Calculated properties

Q: What does r2SCAN+U give for NiHgO₂ (space group R3̄m, #166)?
A: The density is 9.34 g/cm³ and the energy above competing phases is 12 meV/atom.

Q: What does Boltzmann equation in PET-OMat, on a structure that the potential relaxed and DFT didn't give for VMnF₄ (space group Pnma, #62) (temperature: 300)?
A: The share of the lattice thermal conductivity that is tunnelling between modes at 300 K by the Boltzmann equation in a learned potential is 8.00 %, the share of the heat-carrying phonons' scattering that is by four-phonon collisions at 300 K by the Boltzmann equation in a learned potential is 11.0 %, the free path beyond which half of the heat is carried at 300 K by the Boltzmann equation in a learned potential is 16.5 nm, the lattice thermal conductivity along a at 300 K by the Boltzmann equation in a learned potential is 3.79 W/(m K), the lattice thermal conductivity along b at 300 K by the Boltzmann equation in a learned potential is 3.87 W/(m K) and the lattice thermal conductivity along c at 300 K by the Boltzmann equation in a learned potential is 11.48 W/(m K).

Task: estimate the r2SCAN meta-GGA result for Al₃IrHf₂ (space group P6₃/mmc, #194).
Answer: largest atomic moment 0.30 μB, magnetisation 0.14 T, size of the spin polarisation at Fermi level 21 % and lead of parallel spins over the best other order 18 meV per magnetic atom

Task: estimate the r2SCAN meta-GGA result for Ti₄AlSi₂N₈ (space group P6₃mc, #186).
Answer: width of the clear window above the lowest plasmon 0.02 eV, width of the hyperbolic range of photon energy 0.54 eV, chroma C* 23, lightness L* 39, redness a* 17 and yellowness b* -16

In experiments on WO3 (P21/c), the size of the birefringence is 0.42 (single crystal, 298 K, maximum birefringence, modified Chaulnes method) and the refractive index is 2.5 (single crystal, 298 K, mean of principal indices, modified Chaulnes method).
Q: What does r2SCAN+U, of the electrons alone, at long wavelengths give for WO₃ (tungsten trioxide) (space group R3, #146)?
A: The birefringence is 0.012 and the refractive index is 2.081.

Q: What does r2SCAN+rVV10 give for Be₅Te₄Se (space group Imm2, #44) (temperature: 300)?
A: The lattice thermal conductivity in its best direction at 300 K by the Boltzmann equation in r2SCAN is 50.42 W/(m K), the mean lattice thermal conductivity with one isotope of each element at 300 K by the Boltzmann equation in r2SCAN is 58.89 W/(m K), the share of the heat-carrying phonons' scattering that is by four-phonon collisions at 300 K by the Boltzmann equation in r2SCAN is 6.8 %, the free path beyond which half of the heat is carried at 300 K by the Boltzmann equation in r2SCAN is 136.1 nm, the lattice thermal conductivity along a at 300 K by the Boltzmann equation in r2SCAN is 50.42 W/(m K) and the lattice thermal conductivity along b at 300 K by the Boltzmann equation in r2SCAN is 32.81 W/(m K).

Task: estimate the Boltzmann equation in the hybrid HSE06, with Na's mass set to 6.9 result for chalcopyrite NaPN2 (space group I-42d) (temperature: 300, mass of: Na, mass: 6.9).
Answer: mean lattice thermal conductivity at 300 K by the Boltzmann equation in HSE06, with one element's mass changed 27.80 W/(m K), lattice thermal conductivity in its best direction at 300 K by the Boltzmann equation in HSE06, with one element's mass changed 29.60 W/(m K), lattice thermal conductivity in its worst direction at 300 K by the Boltzmann equation in HSE06, with one element's mass changed 24.20 W/(m K), ratio of the best direction's lattice thermal conductivity to the worst's at 300 K by the Boltzmann equation in HSE06, with one element's mass changed 1.22, mean lattice thermal conductivity with one isotope of each element at 300 K by the Boltzmann equation in HSE06, with one element's mass changed 27.81 W/(m K) and mean width of the phonons, as a share of their frequency, at 300 K by the Boltzmann equation in HSE06, with one element's mass changed 0.96 %

As measured, Hf (P63/mmc) has a density of 13.1 g/cm³ (hcp, 293 K) and a cohesive energy of 619.2 kJ/mol (enthalpy of atomisation).
Q: What does r2SCAN meta-GGA give for hcp hafnium?
A: The density is 13.32 g/cm³, the energy above competing phases is 0 meV/atom, the cohesive energy is 6.43 eV/atom and the states at Fermi level is 0.62 per eV per atom.

Q: What does r2SCAN meta-GGA give for IrRu₃Sn₆LaTe₆ (space group R3̄, #148)?
A: The lattice thermal conductivity along a at 300 K by the Boltzmann equation in r2SCAN is 0.82 W/(m K), the lattice thermal conductivity along b at 300 K by the Boltzmann equation in r2SCAN is 0.82 W/(m K), the lattice thermal conductivity along c at 300 K by the Boltzmann equation in r2SCAN is 0.89 W/(m K), the free path beyond which half of the heat is carried at 300 K by the Boltzmann equation in r2SCAN is 2.9 nm, the mean lattice thermal conductivity with one isotope of each element at 300 K by the Boltzmann equation in r2SCAN is 0.87 W/(m K) and the share of the heat-carrying phonons' scattering that is by four-phonon collisions at 300 K by the Boltzmann equation in r2SCAN is 20.0 %.

Task: estimate the r2SCAN+rVV10 result for SeS (selenium monosulfide) (space group P4/nmm, #129).
Answer: shear modulus 11 GPa and Young's modulus 28 GPa

Q: What does r2SCAN meta-GGA give for a (210)-oriented surface of MnGe₂O₆ (space group P4₂/mnm, #136) (remark: may be polar)?
A: The surface energy is 1.41 J/m².

Q: What does G0W0 with the Wannier-Mott model (from r2SCAN) give for Ti₄Hg₃SrO₁₂ (space group R3, #146) (remark: with the binding by the Wannier-Mott model)?
A: The calculated optical gap by G0W0 and the Bethe-Salpeter equation is 2.67 eV.

Task: estimate the r2SCAN meta-GGA result for a (100)-oriented surface of ZrHf₂N (space group Cmmm, #65).
Answer: work function 4.09 eV

Q: What does rev-vdW-DF2 give for Dy2Ge6O2Se7 (space group P-3m1)?
A: The density is 6.30 g/cm³ and the energy above competing phases is 30 meV/atom.

Task: estimate the r2SCAN meta-GGA result for GaIn₂Cs₃Sb₁₂ (space group C2, #5).
Answer: shear modulus 10 GPa and Young's modulus 24 GPa

Q: What does r2SCAN+rVV10 give for SnSr₃Te₄ (space group R3̄m, #166)?
A: The bulk modulus is 39 GPa.

Q: What does r2SCAN+rVV10 give for a (101̄7)-oriented surface of Hf₂N (dihafnium nitride) (space group R3̄m, #166)?
A: The surface energy is 2.28 J/m².

Task: estimate the HSE06 with spin-orbit coupling where it matters, averaged at 300 K result for KCs₃Se₄ (space group Immm, #71).
Answer: mean hole mass in HSE06 3.07 mₑ

Q: What does perturbation theory (r2SCAN) give for MgBa₃Te₂S₃ (space group P6₃/m, #176) (temperature: 600, bands: hse06, carriers: electrons, doping: 19)?
A: The electronic permittivity, as AMSET was given it is 6.9.

Q: What does HSE06 hybrid DFT give for Nd₂PbS₄ (space group I4̄2d, #122)?
A: The volume is 23.3 Å³ per atom.

Task: estimate the DD-r2SCANH with spin-orbit coupling result for VTl₅O₅ (space group P1, #1).
Answer: excess of the least direct gap over the band gap by DD-r2SCANH 0.05 eV

Q: What does r2SCAN+rVV10 give for CdGe₂I₆ (space group R3̄, #148)?
A: The hole mass in the heaviest direction is 2.73 mₑ, the holes' distance to the next band at their edge is 0.32 eV, the holes' least distance to the next band, among the states near their edge is 0.14 eV and the distance from the holes' edge to the other spin's is 0.00 eV.

Q: What does r2SCAN meta-GGA give for NF₃ (nitrogen trifluoride) (space group P6₃mc, #186)?
A: The bulk modulus is 4 GPa.

Q: What does r2SCAN meta-GGA give for Ni₃LuDyP₃O (space group P4/nmm, #129)?
A: The shear modulus is 61 GPa and the Young's modulus is 158 GPa.

Task: estimate the r2SCAN's bands fitted to HSE06's (with spin-orbit coupling) result for Ge₃O₃N₂ (space group Cmc2₁, #36) (temperature: 300, bands: hse06, carriers: electrons, doping: 19).
Answer: band gap of the bands used, in HSE06 with spin-orbit coupling 4.28 eV

Q: What does phonons alone in r2SCAN, at 300 K give for CoGe (cobalt monogermanide) (space group P6̄2m, #189) (spin-orbit: if heavy)?
A: The phonon-limited resistivity at 300 K in r2SCAN, with any correction for spin-orbit coupling is 6.45 μΩ cm and the mean free path of electrons at 300 K in r2SCAN, with any correction for spin-orbit coupling is 18.3 nm.

Q: What does r2SCAN meta-GGA give for Ta3W2Al (space group P4/mmm)?
A: The net magnetic moment is 0.00 μB per atom.

Task: estimate the DFT (PBEsol) result for Mg₉ScN₂ (space group R3m, #160).
Answer: resistivity at 300 K 10.0 μΩ cm

Task: estimate the r2SCAN's bands fitted to HSE06's (with spin-orbit coupling) result for GaInN₂ (space group I4̄2d, #122) (temperature: 300, bands: hse06, carriers: holes, doping: 19).
Answer: band gap of the bands used, in HSE06 with spin-orbit coupling 1.54 eV

Q: What does r2SCAN meta-GGA give for Al₃MgDy₄B₁₆ (space group Pmm2, #25) (remark: 4f moments left out)?
A: The net magnetic moment is 0.00 μB per atom.

Experiment gives ZnS (wurtzite 2H, P63mc) a density of 4.084 g/cm³ (X-ray density).
Task: estimate the r2SCAN+D4 result for ZnS (zinc sulfide) (space group Pnma, #62).
Answer: density 3.94 g/cm³

Task: estimate the DFT (PBEsol) result for Cd₂Ti₅C₃ (space group R3̄m, #166).
Answer: resistivity at 300 K of a square wire 8 nm wide 20.4 μΩ cm